Computed values

gas-phase dissociative ionization e⁻ + MgCl(OMe) → Mg(OMe) + Cl⁺ + 2 e⁻ by PBE0-D3(BJ)//ωB97X-D3(BJ) (remark: not checked against measurements) → thermochemical onset at 0 K 17.63 eV
2H-molybdenum disulfide (#194), Be replacing Mo by HSE06 hybrid DFT → acceptor ionization energy (0/-) 0.35 eV, (0/-) level's depth below the conduction band minimum 1.10 eV, (-/2-) level relative to the valence band maximum 0.96 eV, (-/2-) level's depth below the conduction band minimum 0.49 eV
amorphous 1:2:1 indium-gallium-zinc oxide, Zn atom (neighbours O at 1.93, 1.97, 2.06 and 2.19 Å; H at 1.72 Å; nearest metal Ga at 2.93 Å; 1.72 Å from the defect) at interstitial H (charge 0; as H on metal; nearest metals Zn at 1.7 Å, Ga at 2.3 Å, Ga at 2.6 Å, Ga at 2.9 Å and Ga at 3.0 Å) by HSE06 on r2SCAN geometries (remark: a learned potential made the glass; this form is never the stable one in HSE06) → local s spin magnetization inside the PAW sphere -0.007 electrons, α minus β p-electron population in the atom's PAW sphere 0.012 electrons, nd↑ − nd↓ in the atom's PAW sphere 0.065 electrons
Mo(110) (clean surface), bis(diethylamino)silane adsorbed on a full inhibitor layer of aniline (bound by aniline → C6H6N* + ½ H2; 2.6 per nm²), 1.54 nm² surface unit cell by transition-state theory on r2SCAN+rVV10 (remark: not checked against measurements; with estimated vibrations) → Arrhenius parameter Ea of molecular desorption at 250 °C 0.67 eV, log10 of the attempt frequency for molecular desorption in s⁻¹ at 250 °C 18.9, log10 of the molecular desorption rate constant in s⁻¹ at 150 °C 10.9, log10 of the molecular desorption rate constant in s⁻¹ at 250 °C 12.5
HfOs (#221), crystal structure from r2SCAN by PBEsol + Boltzmann transport with a constant relaxation time (remark: the same calculation in r2SCAN missed its lab check on Hall coefficients for a constant mean free path) → ordinary RH at 295 K (low-field limit, negative if electron-like) 5.95 ×10⁻¹⁰ m³/C
a-SiO2 with F coverage of 4.1 nm⁻², Cl atom (bonded to Hf; one of 4 alike) of intact adsorbed HfCl4, θ = 0.69 nm⁻² by HSE06 ΔSCF on r2SCAN+rVV10 geometries (remark: its lab check passed, but had no case like this; one small patch, and a learned potential made the glass; the surface is metastable, as it has a lower form) → Cl 2p3/2 binding energy (referenced to the vacuum level of the adsorbate-free surface, calibrated to one measured line) 205.40 eV
hexafluoroacetylacetone (enol) adsorbed on bare Ru(0001), associative (non-dissociative) adsorption at 0.99 nm⁻² by rev-vdW-DF2 (remark: the same calculation in r2SCAN+rVV10 missed its lab check) → E_slab+ads − E_slab − E_ads,free -2.28 eV
aqueous Si(OH)3-OB(OH)3⁻, before reaction begins at the bond denoted by the dash by ωB97M-V/SMD//B3LYP-D4 (remark: continuum solvation is poor at so high a charge) → Wiberg bond index of the Si–O bond to the leaving group 0.78, net atomic charge of the silicon centre from intrinsic atomic orbitals 1.94 e, intrinsic atomic orbital (IAO) charge of the departing oxygen -0.95 e, E(HOMO) -10.250 eV, E_LUMO (possibly a diffuse state) 0.654 eV
C (interstitial) at a grain boundary in NiAl (CsCl prototype, asymmetric Σ75, (3 -4 0)/(2 -11 10), 52.2°), rank 56 among 108 sites, lowest MLIP energy first, solute density 0.81 nm⁻² by r2SCAN meta-GGA (remark: not checked against measurements) → E_seg (vs. most stable site in bulk NiAl, negative = bound) -0.85 eV
Cl on O's site in amorphous In-Ga oxide (In:Ga = 2:1), charge -1, as a chloride ion, with two electrons trapped near it, with Cl bonded to Ga at 2.52 Å, In at 2.75 Å, In at 2.77 Å by r2SCAN meta-GGA (remark: a learned potential made the glass) → highest harmonic LVM wavenumber of the defect in a rigid host 224 cm^-1, net atomic charge of that Cl from Bader analysis -0.68 e
COS adsorbed on hydroxylated α-Al2O3(0001), with 15.3 bridging OH per nm², coverage 0.73 per nm², intact by ωB97M-V//r2SCAN+rVV10 (remark: not checked against measurements) → E_slab+ads − E_slab − E_ads,free -0.37 eV
Pb2ZrTiO6 (R3m), interstitial C by HSE06 hybrid DFT (remark: a lower state may be missing; this method missed its lab check) → most positive stable charge 4 e, minimum stable charge q_min -2 e
gas-phase reaction Ge(nPr)Cl3 → GeHCl3 + propene by PBE0-D3(BJ) (remark: not checked against measurements) → one-step activation enthalpy at 298 K 320.2 kJ mol⁻¹, entropy of activation at 298 K and 1 bar (one step) -7 J/(mol K)
an O vacancy with added N near the interface of amorphous SiO2 on amorphous InGaZnO4, 0.8 Å into the amorphous InGaZnO4 from interface 1 by HSE06 hybrid DFT (remark: one site in one model; a lower structure may be missing; includes a wider rearrangement of the stack; not checked against measurements) → energy released on binding a free N atom, with the defect in charge state +2 both before and after 2.58 eV
gaseous Zr(NMe2)3(NiPr2) by PBE0-D3(BJ) → dipole moment of the molecule, μ 0.50 D, HOMO eigenvalue -5.56 eV, calculated ΔE_HOMO-LUMO 5.28 eV, zero point energy 1149.2 kJ mol⁻¹, standard-state entropy at 298 K 715 J/(mol K), strongest infrared absorption peak, harmonic wavenumber 2956 cm^-1
the reaction Ni(tmeda)Cl2* + H* → Ni(tmeda)Cl* + HCl* on Si-terminated NiSi2(111), tmeda: tetramethylethylenediamine by harmonic transition-state theory on r2SCAN+rVV10//rev-vdW-DF2 (remark: the same calculation in rev-vdW-DF2 missed its lab check on barriers; a lower path, on which other bonds change too, may exist; only an estimate, as no saddle converged; further bonds break past the saddle) → base-10 logarithm of the per-site forward rate constant in s⁻¹ at 200 °C and unit coverages 1.8, base-10 logarithm of the per-site forward rate constant in s⁻¹ at 300 °C and unit coverages 3.9, base-10 logarithm of the per-site forward rate constant in s⁻¹ at 400 °C and unit coverages 5.4, log10 of the site-normalized backward rate constant in s⁻¹ at unit coverages, 300 °C 3.0
amorphous 1:4:1 indium-gallium-zinc oxide, O atom (bonded to 3 Ga; 3.59 Å from the defect) at interstitial H (charge -1; as H on metal; nearest metals Ga at 1.6 Å, Ga at 2.2 Å, Ga at 3.2 Å, Ga at 3.3 Å and In at 3.4 Å) by r2SCAN meta-GGA (remark: not checked against measurements; a learned potential made the glass; usually not the lowest form at this charge; includes a lasting rearrangement of the glass; without the cell's charged background, about 0.2 eV higher per unit of positive charge; with the core hole its sign may differ) → O 1s XPS binding energy shift (initial-state approximation) referenced to the mean of all O sites in the defect-free film -0.69 eV, initial-state oxygen 1s core-electron binding energy minus that of the same atom without the defect 0.17 eV
ZrO2 in the monoclinic P21/c phase with cation-site fractions of 6.25% Y and 6.25% Sc and a compensating O-site vacancy fraction of 3.12%, stress-free, Zr28Y2Sc2O62 SQS supercell, one configuration by r2SCAN+rVV10 (remark: not checked against measurements) → shortest axis of the pseudocubic unit cell 5.171 Å, bpc (apc ≤ bpc ≤ cpc) 5.209 Å, longest pseudocubic lattice parameter 5.319 Å
bare Cu(100), ordered monolayer of the carboxylic acid C19H38O2 (R-COOH → RCOO* + ½ H2, R = octadecyl), 4.51 molecules per nm², 2 per cell by rev-vdW-DF2 → gauche defect count of the molecular tails 0 per cell, average number of bonds to the surface 2.5 per molecule, mean bond length between adsorbate O and surface Cu 2.03 Å
Ti(CH2)(CH3)* → Ti(CH3)* + CH2* on Al-terminated Al3Ti(110) by optB88-vdW//rev-vdW-DF2 (remark: this method puts whole depositions too far uphill) → reaction energy with each species adsorbed separately 0.52 eV
second transition structure along the aqueous reaction pathway for F⁻-mediated Si–O scission in SiO2 modeled as a SiF3-OSi(OH)F2 cluster, 3 further explicit waters, etchant at 1 mol/L, associative path; at this point: Si-F forms and H transfer by ωB97M-V/SMD//B3LYP-D4 → Wiberg bond index of the Si–O bond to the leaving group 0.56, net atomic charge of the silicon centre from intrinsic atomic orbitals 1.98 e, intrinsic atomic orbital (IAO) charge of the departing oxygen -1.03 e, Si-F Wiberg bond order (forming bond) 0.20
layered hexagonal (held flat) GaN with In on 33.3% of the cation sites, clamped to the wurtzite phase's (0001) plane at +3% biaxial strain, one quasi-random Ga32In16N48 cell by r2SCAN meta-GGA (remark: not checked against measurements) → a lattice parameter 3.403 Å, cell length c 4.981 Å
first transition state in the aqueous cleavage of the Mo-O bond of MoO2(OH)-OMoO2OH (a cluster model of MoO3) by HF2⁻ with NH4⁺, 3 further explicit waters, etchant at 1 mol/L, its parts already together, a path on which the metal first binds the new group; at this point: Mo-F forms and H transfer by ωB97M-V/SMD//B3LYP-D4 → Wiberg bond index of the Mo–O bond to the leaving group 0.77, net atomic charge of the molybdenum centre from intrinsic atomic orbitals 1.94 e, intrinsic atomic orbital (IAO) charge of the departing oxygen -0.82 e, Mo-F Wiberg bond order (forming bond) 0.08
organosilicate glass (SiCOH) with one methyl group to each Si (modelled as Si22C22O33H66), reaction Si-CH3 + H2O → Si-OH + CH4 of one molecule with one Si-CH3 bond, at one 1.85 Å bond picked for a low transition state, with the attacked Si bonded to 2 O and 2 C, and the leaving C to 3 H and 1 Si at angles of 111°, 111° and 113° to the bond by r2SCAN+rVV10 (remark: the glass is a bond-switching model) → zero-point shift in the energy of the molecular precursor state at the bond (free gas and empty glass as reference) 0.08 eV, ΔE_ZPE at the TS (vs. free gas + empty glass) -0.01 eV, ZPE of products minus ZPE of reactants (free gas and empty glass as reactants, by-product removed to the gas phase) 0.02 eV
aqueous reaction with reactants H2O2 and Si(OH)3(OHfF3) and products HfF3(OOH) and Si(OH)4, 1 M in pure H2O, no dissociation, no explicit solvent waters by LC-ωPBE-D3(BJ)/SMD//B3LYP-D4 (remark: checked against only a few measurements) → reaction Gibbs energy ΔrG at 25 °C 11.9 kJ mol⁻¹
gaseous WSF3, name: trifluorosulfidotungsten by CCSD(T)//ωB97X-D3(BJ) (remark: not checked against measurements) → vertical ionization energy 8.77 eV, adiabatic IP 7.96 eV, EA_vert 1.51 eV, AEA 2.41 eV, vertical electron detachment energy of the anion 3.10 eV
surface decomposition of SiHCl3* to SiHCl2* + Cl* on the Si termination of TiSi2(111) in the C54 phase by harmonic transition-state theory on RPBE//rev-vdW-DF2 (remark: a lower path, on which other bonds change too, may exist) → log10 of the site-normalized backward rate constant in s⁻¹ at unit coverages, 300 °C 2.5, log10 of the fraction of gas-phase collisions with the surface that lead to reaction at 300 °C -14.7
amorphous 2:2:1 indium-gallium-zinc oxide, O atom (bonded to 1 In, 2 Ga and 1 Zn; 3.23 Å from the defect) at interstitial H (charge -1; as H on metal; nearest metals In at 1.9 Å, In at 2.0 Å, In at 2.2 Å, Zn at 2.9 Å and Ga at 3.2 Å) by r2SCAN meta-GGA (remark: such values missed their lab check; a learned potential made the glass; usually not the lowest form at this charge) → ¹⁷O quadrupole coupling C_Q (eQV_zz/h) -2.82 MHz, EFG tensor asymmetry 0.86
a-SiN:H with 20 at.% H (Si44N62H26 model), reaction Si-N + NH3 → Si-NH2 + H-N of one molecule with one Si-N bond, in the product state for one representative 1.72 Å Si–N bond, attacked Si initially coordinated by 4 N, leaving N by 3 Si at 123° and 147° to that bond by r2SCAN+rVV10 (remark: the glass is a bond-switching model; other bonds change too; the attacked bond doesn't fully break) → QTAIM charge of the attacked Si center 3.11 e, Bader charge on the leaving N atom -2.00 e, Bader effective charge of the N atom originating from the molecule -1.61 e, Bader charge on the transferred H atom 0.44 e
monoclinic zirconia, Cu interstitial, ground-state configuration along the migration path by r2SCAN meta-GGA (remark: a rival form or path lies close; the supercell may bias an open shell's anisotropy; not checked against measurements) → minimum eigenvalue of the elastic dipole tensor P(q = +2), electron chemical potential at the VBM (positive for a defect that expands the host) 1.0 eV, intermediate principal value of the elastic dipole tensor (positive = expansive) for charge state +2, Fermi level at the VBM 8.8 eV, highest elastic dipole principal value for the defect with charge +2, Fermi level at the top of the valence band (expansion positive) 12.4 eV
otherwise H-covered Ge(001)-2×1, strained by +1.5% in its plane, reaction Cl* + H* → HCl(g) (recombinative desorption; both atoms leave one Ge atom) with both atoms from the first of two neighbouring top atoms that aren't dimerised (GeH-Cl and GeH-H), 2.64 nm² cell by transition-state theory on RPBE//r2SCAN+rVV10 (remark: r2SCAN+rVV10 missed its lab check on barriers) → log10 of the rate constant in s⁻¹ at 300 °C -0.1, log10 of the rate constant in s⁻¹ at 400 °C 2.0, log10 of the rate constant in s⁻¹ at 500 °C 3.5
bare TiN(100), reaction [C4H9S]* + MoF6 → F* + [C4H9S]MoF5* at a full inhibitor layer of butanethiol (bound by BuSH → C4H9S* + ½ H2; 5.6 per nm²), 1.78 nm² cell, gas at 10 Pa by transition-state theory on rev-vdW-DF2//r2SCAN+rVV10 (remark: not checked against measurements; from a constrained structure, not a true saddle; in the adsorbed product the ligand only bridges to the surface; its electronic state is in doubt; other bonds change too; the adsorbed precursor is ionized, so this holds only at about one per cell; the reference layer relaxed to a lower form; the top may be a constrained point on the way into the layer; with estimated vibrations) → log10 of the net rate per site in s⁻¹ at 250 °C, for this reaction in the absence of competing ones -12.7, log10 of the net rate per site in s⁻¹ at 400 °C, for this reaction in the absence of competing ones -10.8, log10 of the net rate per site in s⁻¹ at 550 °C, for this reaction in the absence of competing ones -11.3